DFT results

HSEsol predicts that CdTaVO₆ in P-1, #2 (P-1 ordering, 33% unlike pairs) has a computed E_gap of 4.0 eV.